Simulation summary

copper substituted for silicon at the (114)[1-10] symmetrical tilt grain boundary in C11b-structured WSi2, one impurity atom per 0.82 nm²; DFT-r2SCAN (remark: not checked against measurements); solute binding energy at the most stable site relative to a substitutional site in bulk WSi2, negative if bound: -1.28 eV